{"formula": "rhombohedral Ga2Mg2Pt3", "sg": "R-3m, no. 166", "case": "neutral interstitial carbon, 28 atoms per supercell, pure elements as reference", "xc": "PBEsol", "defect formation energy [eV]": 3.6}
{"formula": "trigonal La2PdPt3Sn2", "sg": "P3m1, no. 156", "case": "neutral palladium-site vacancy, 32 atoms per supercell, pure elements as reference", "xc": "MACE-MPA-0 (machine-learned potential)", "defect formation energy [eV]": 1.0}
{"formula": "Nb2WMoSe8", "sg": "P1", "case": "neutral Se vacancy (site 7 of 8), 24-atom cell, from the pure elements", "xc": "PET-OMAD-S (machine-learned potential)", "remark": "doubtful: it includes the strain energy of another functional's geometry", "defect formation energy [eV]": 3.2}
{"formula": "Bi2SSb2Te5", "case": "neutral tellurium-site vacancy (site 3 of 5) in a sheet, 20 atoms per supercell, pure elements as reference", "xc": "r²SCAN", "defect formation energy [eV]": 1.3}
{"formula": "Li2In2SiS6", "sg": "Cc", "case": "neutral In-on-Li antisite (site 2 of 2), 44-atom cell, from the pure elements", "xc": "SevenNet-0 (machine-learned potential)", "defect formation energy [eV]": 1.6}
{"formula": "SrYIr4", "sg": "F-43m", "case": "neutral Ir-on-Y antisite, 24-atom cell, from the pure elements", "xc": "AM05", "remark": "doubtful: it includes the strain energy of another functional's geometry", "defect formation energy [eV]": 4.9}
{"formula": "Sr3FeN3", "sg": "P63/m", "case": "neutral N vacancy, 28-atom cell, from the pure elements", "xc": "SOGGA", "remark": "doubtful: it includes the strain energy of another functional's geometry", "defect formation energy [eV]": 2.5}
{"formula": "orthorhombic HfSe4Ti", "sg": "Imma, no. 74", "case": "neutral selenium self-interstitial, 24 atoms per supercell, pure elements as reference", "xc": "r²SCAN", "remark": "doubtful", "defect formation energy [eV]": 3.3}
{"formula": "tetragonal AgAlAu2Te4", "sg": "I-42m, no. 121", "case": "neutral silver-site vacancy, 32 atoms per supercell, pure elements as reference", "xc": "HSE06", "remark": "doubtful: it includes the strain energy of another functional's geometry", "defect formation energy [eV]": 1.1}
{"formula": "rhombohedral GeLa8S3Se4", "sg": "R-3m, no. 166", "case": "neutral germanium self-interstitial, 32 atoms per supercell, pure elements as reference", "xc": "r²SCAN", "defect formation energy [eV]": 2.4}
{"formula": "Sr2TlSbO6", "sg": "R-3", "case": "neutral H interstitial, 30-atom cell, from the pure elements", "xc": "PBEsol", "defect formation energy [eV]": -0.3}
{"formula": "monoclinic AlCsF4H4O2", "sg": "C2/c, no. 15", "case": "neutral hydrogen-site vacancy (site 2 of 2), 24 atoms per supercell, pure elements as reference", "xc": "HSE06", "defect formation energy [eV]": 3.5}
{"formula": "Zn7S5SeTe", "sg": "R3m", "case": "neutral Se-on-S antisite (site 1 of 5), 42-atom cell, from the pure elements", "xc": "r²SCAN", "defect formation energy [eV]": 0.3}
{"formula": "monoclinic InNa5S4", "sg": "P2_1/m, no. 11", "case": "neutral sodium-site vacancy (site 3 of 4), 40 atoms per supercell, pure elements as reference", "xc": "LDA", "remark": "doubtful: it includes the strain energy of another functional's geometry", "defect formation energy [eV]": 3.0}
{"formula": "monoclinic Mo4S4Se3Te", "sg": "Cm, no. 8", "case": "neutral tellurium antisite on the molybdenum site (site 1 of 4), 24 atoms per supercell, pure elements as reference", "xc": "MACE-MPA-0+D3(BJ) (machine-learned potential)", "defect formation energy [eV]": 4.5}
{"formula": "rhombohedral BaCaO8Ru2", "sg": "R-3, no. 148", "case": "neutral oxygen-site vacancy (3-fold site), 36 atoms per supercell, pure elements as reference", "xc": "r²SCAN", "defect formation energy [eV]": 2.2}
{"formula": "tetragonal CaPt2Y", "sg": "P4/mmm, no. 123", "case": "neutral platinum-site vacancy, 32 atoms per supercell, pure elements as reference", "xc": "HSE06", "remark": "doubtful: it includes the strain energy of another functional's geometry", "defect formation energy [eV]": 1.9}
{"formula": "MgHgZn4S6", "sg": "P3m1", "case": "neutral Mg-on-Zn antisite (site 1 of 4), 36-atom cell, from the pure elements", "xc": "HSE06", "defect formation energy [eV]": -1.2}
{"formula": "rhombohedral CuF6Y", "sg": "R-3, no. 148", "case": "neutral fluorine-site vacancy, 32 atoms per supercell, pure elements as reference", "xc": "r²SCAN+D3(BJ)", "defect formation energy [eV]": 2.4}
{"formula": "hexagonal AlC2HfNb2", "sg": "P6_3/mmc, no. 194", "case": "neutral interstitial oxygen, 48 atoms per supercell, pure elements as reference", "xc": "r²SCAN", "defect formation energy [eV]": -2.3}
{"formula": "monoclinic CMo2NRu2", "sg": "Pm, no. 6", "case": "neutral ruthenium antisite on the molybdenum site (next to 2 C and 1 N), 36 atoms per supercell, pure elements as reference", "xc": "HSE06", "remark": "doubtful: it includes the strain energy of another functional's geometry", "defect formation energy [eV]": 0.9}
{"formula": "monoclinic AsSc4Te4", "sg": "C2/m, no. 12", "case": "neutral tellurium-site vacancy (5-fold site), 27 atoms per supercell, pure elements as reference", "xc": "PET-MAD-S 1.6 (machine-learned potential)", "defect formation energy [eV]": 3.8}
{"formula": "trigonal HfPtS6Ti", "sg": "P3m1, no. 156", "case": "neutral sulfur antisite on the platinum site, 36 atoms per supercell, pure elements as reference", "xc": "SevenNet-0+D3(BJ) (machine-learned potential)", "defect formation energy [eV]": 2.6}
{"formula": "trigonal CMoN4Nb4", "sg": "P3m1, no. 156", "case": "neutral carbon-site vacancy, 40 atoms per supercell, pure elements as reference", "xc": "optB88-vdW", "remark": "doubtful: it includes the strain energy of another functional's geometry", "defect formation energy [eV]": 2.7}
{"formula": "VCo4Al5", "sg": "P4/mmm", "case": "neutral Al-on-Co antisite (site 1 of 2), 40-atom cell, from the pure elements", "xc": "PBEsol", "defect formation energy [eV]": 1.8}
{"formula": "trigonal Al2In2NP3", "sg": "P3m1, no. 156", "case": "neutral nitrogen antisite on the phosphorus site (next to 4 Al), 32 atoms per supercell, pure elements as reference", "xc": "rMS-RPBEl", "remark": "doubtful: it includes the strain energy of another functional's geometry", "defect formation energy [eV]": 0.4}
{"formula": "tetragonal La2Pt3Si4V", "sg": "P-4m2, no. 115", "case": "neutral platinum self-interstitial, 30 atoms per supercell, pure elements as reference", "xc": "PBEsol", "defect formation energy [eV]": 1.6}
{"formula": "rhombohedral C3NSc8", "sg": "R-3m, no. 166", "case": "neutral interstitial hydrogen, 48 atoms per supercell, pure elements as reference", "xc": "r²SCAN", "defect formation energy [eV]": -1.0}
{"formula": "trigonal Ni2Si6Ti", "sg": "P-3m1, no. 164", "case": "neutral nickel-site vacancy, 36 atoms per supercell, pure elements as reference", "xc": "r²SCAN", "defect formation energy [eV]": 2.4}
{"formula": "trigonal CN2VZr2", "sg": "P3m1, no. 156", "case": "neutral carbon-site vacancy, 24 atoms per supercell, pure elements as reference", "xc": "PBEsol", "defect formation energy [eV]": 0.8}
{"formula": "trigonal S3Se3Te2Zn8", "sg": "P3m1, no. 156", "case": "neutral zinc-site vacancy (site 4 of 8), 48 atoms per supercell, pure elements as reference", "xc": "PET-OMat-S (machine-learned potential)", "defect formation energy [eV]": 2.7}
{"formula": "ScPt2Zn", "sg": "I4/mmm", "case": "neutral Pt-on-Sc antisite, 32-atom cell, from the pure elements", "xc": "r²SCAN+SOC", "defect formation energy [eV]": 2.2}